Simulation summary

When BaSrFeBiO6 in F-43m, no. 216 is calculated with DFT (PBE) (remark: not the ground state), the maximum local spin moment is 2.554 Bohr magnetons.
We ran DFT (r2SCAN) on Ca2ZrTiO6 in Pmm2 (remark: doubtful) and found that its hole effective mass (harmonic mean over directions) is 1.721 m_e.
When In2Ga2Se3Te in P3m1, no. 156 is calculated with PBE+D3(BJ), the calculated energy band gap is 0.24 eV.
When WSTe in R3m, no. 160 ((0001) plane strained biaxially by -0.5%) is calculated with r²SCAN+rVV10, the volume is 21.4 A^3/atom.
We ran PBE+U on HgCoAlO4 in Imma, no. 74 and found that its length of lattice vector a is 5.985 angstrom, its cell length b is 6.116 angstrom and its unit-cell edge length c is 8.505 angstrom.
When LiScBr4 in Cmmm is calculated with PBE+D3(BJ), the hole effective mass (harmonic mean over directions) is 1.301 m_e.
We ran DFT (PBE) on BaSrHf2O6 in Fm-3m, no. 225 ((110) plane strained biaxially by +1.6%) and found that its calculated direct band gap is 3.631 eV.
When PbCaHf2O6 in I-42m is calculated with WC, the hole effective mass (harmonic mean over directions) is 1.335 m_e.
We ran MACE-MPA-0 (machine-learned potential) on MgBa2Ca2Pd3O8 in P4/mmm and found that its formation energy from the elements is -1.80 eV atom⁻¹.
We ran DFT (PBE) on PbHgSeTe in P3m1, no. 156 and found that its lowest optical-branch frequency at the BZ center (negative for an imaginary mode) is 10.49 cm⁻¹.
We ran RPBE on ZrTiN2 in P4/mmm, no. 123 (remark: doubtful: it includes the strain energy of another functional's geometry) and found that its energy relative to the P2/m phase is 18.49 meV atom⁻¹.
When ZrWO2 in P-6 is calculated with DFT (PBE), the volume is 12.1 A^3/atom.